DFT results

When PtSi4C4Sn in P3m1 (+0.5% biaxial strain in the (11-20) plane) is calculated with BLYP, the mean atomic volume is 14 Å^3/atom.
When AgSScSe in No. 160 is calculated with LAK, the mean atomic volume is 23 Å^3/atom.
We ran PBEsol on AsIn4P2Sb in No. 156 and found that its mean atomic volume is 28 Å^3/atom.
When Zr3Ga in P63/mmc is calculated with r2SCAN+rVV10, the mean atomic volume is 20 Å^3/atom.